Calculated properties

When the neutral arsenic self-interstitial in In2Ga2AsSb3 (space group #6) (32-atom cell) is calculated with DFT-LDA (remark: doubtful), the net spin magnetic moment per cell is 0.225 Bohr magnetons and the largest single-site spin moment (m_max) is 0.061 Bohr magnetons.
We ran r2SCAN meta-GGA on a tin dopant on a vanadium site in Cs2AgVS4 (space group #70) (25% Sn) (remark: doubtful) and found that its net spin magnetic moment per cell is 0.997 Bohr magnetons.
When a lithium dopant on a tin site in pyrite-type SnO2 (space group #205) (1 in 16) is calculated with DFT-LDA (remark: doubtful: a missing or small moment may come from starting with too little spin, or none), the net spin magnetic moment per cell is 0.003 Bohr magnetons and the largest single-site spin moment (m_max) is 0.000 Bohr magnetons.
We ran r2SCAN+D3(BJ) on a neutral nitrogen-site vacancy (next to 1 B) in Ga2BN3 (space group #44) (30-atom cell) and found that its net spin magnetic moment per cell is 1 Bohr magnetons and its largest single-site spin moment (m_max) is 0.222 Bohr magnetons.
When a titanium dopant on a niobium site in Nb4Co5Sb5 (space group #82) (1 in 8) is calculated with MS0 (remark: doubtful), the net spin magnetic moment per cell is 1 Bohr magnetons.
When W substituting for Cu in delafossite YCuO2 (space group R-3m) (1 in 13) is calculated with DFT (PBEsol), the net spin magnetic moment per cell is 1 Bohr magnetons and the largest single-site spin moment (m_max) is 0.257 Bohr magnetons.
When a sulfur dopant on a chlorine site in Rb2AuCl (space group #166) (1 in 7) is calculated with DFT (PBEsol), the net spin magnetic moment per cell is 0.999 Bohr magnetons.
When N substituting for O in cubic CdO2 (space group Pa-3) (1 in 16) is calculated with GAM, the net spin magnetic moment per cell is 1 Bohr magnetons and the largest single-site spin moment (m_max) is 0.410 Bohr magnetons.
When an iridium dopant on a gallium site in InGaZnO4 (space group #160) (1 in 4) is calculated with PBEsol+U, the net spin magnetic moment per cell is 2.031 Bohr magnetons.
We ran r2SCAN+rVV10 on a sulfur dopant on an arsenic site in Cs2GeAs2 (space group #72) (1 in 12) and found that its net spin magnetic moment per cell is 1 Bohr magnetons and its largest single-site spin moment (m_max) is 0.193 Bohr magnetons.
We ran r2SCAN+rVV10 on a nitrogen dopant on an oxygen site in Rb2HgO2 (space group #139) (1 in 18) and found that its net spin magnetic moment per cell is 1 Bohr magnetons and its largest single-site spin moment (m_max) is 0.749 Bohr magnetons.
When a neutral H interstitial in CdMnBr4 (space group R-3m) (24-atom cell) is calculated with DFT-LDA, the net spin magnetic moment per cell is 19 Bohr magnetons and the largest single-site spin moment (m_max) is 4.334 Bohr magnetons.
When a gallium dopant on a germanium site in HfGeO4 (space group #141) (1 in 8) is calculated with TASK, the net spin magnetic moment per cell is 0.995 Bohr magnetons and the largest single-site spin moment (m_max) is 0.128 Bohr magnetons.
When In substituting for Zn (site 5 of 7) in CdZn7Te8 (space group P3m1) (1 in 21) is calculated with DSH (remark: doubtful), the net spin magnetic moment per cell is 1 Bohr magnetons.
When neutral zinc on the nitrogen site in Sc3ZnN (space group #74) (30-atom cell) is calculated with r2SCAN+D3(BJ), the net spin magnetic moment per cell is 0.941 Bohr magnetons and the largest single-site spin moment (m_max) is 0.086 Bohr magnetons.
We ran HSEsol on a neutral titanium-site vacancy (site 2 of 2) in Ti3CrN4 (space group #166) (32-atom cell) and found that its net spin magnetic moment per cell is 10.6 Bohr magnetons and its largest single-site spin moment (m_max) is 2.435 Bohr magnetons.
We ran DFT (PBEsol) on a lithium dopant on a tin site in hexagonal Mn3Sn (1 in 6) (remark: doubtful) and found that its net spin magnetic moment per cell is 28.39 Bohr magnetons.
We ran r2SCAN+D3(BJ)-ATM on a tin dopant on an indium site in Li2InGaS4 (space group #82) (1 in 4) (remark: doubtful: the moment doesn't fit the electron count, so bands are partly filled on this k-mesh) and found that its net spin magnetic moment per cell is 0.873 Bohr magnetons and its largest single-site spin moment (m_max) is 0.172 Bohr magnetons.
We ran DFT (PBEsol) on a neutral indium-site vacancy (next to 2 N and 2 P) in In2Al2N3P (space group #6) (under -2.4% of biaxial strain in the (001) plane (on the ordered crystal's own axes), 32-atom cell) and found that its net spin magnetic moment per cell is 1 Bohr magnetons and its largest single-site spin moment (m_max) is 0.344 Bohr magnetons.
We ran r2SCAN meta-GGA on neutral lithium in an interstitial position in ScIn2CrS6 (space group #146) (40-atom cell) and found that its net spin magnetic moment per cell is 13 Bohr magnetons and its largest single-site spin moment (m_max) is 3.015 Bohr magnetons.
When a copper dopant on a magnesium site in MgC2 (space group #136) (1 in 16) is calculated with DFT-LDA, the net spin magnetic moment per cell is 0.998 Bohr magnetons and the largest single-site spin moment (m_max) is 0.449 Bohr magnetons.
We ran r2SCANh on F substituting for O (next to 1 Ru) in Ba3CaRu2O9 (space group P63/mmc) (1 in 18) (remark: not the ground state) and found that its net spin magnetic moment per cell is 7 Bohr magnetons and its largest single-site spin moment (m_max) is 1.633 Bohr magnetons.
We ran r2SCAN+D3(BJ)-ATM on a neutral selenium-site vacancy (site 4 of 4) in Hf3Sn2S2Se8 (space group #164) (45-atom cell) (remark: doubtful: the moment doesn't fit the electron count, so bands are partly filled on this k-mesh) and found that its net spin magnetic moment per cell is 1.556 Bohr magnetons and its largest single-site spin moment (m_max) is 0.238 Bohr magnetons.
When a neutral Zr interstitial in ZrVSi2O7 (space group C2) (33-atom cell) is calculated with SCAN+rVV10, the net spin magnetic moment per cell is 7 Bohr magnetons and the largest single-site spin moment (m_max) is 2.622 Bohr magnetons.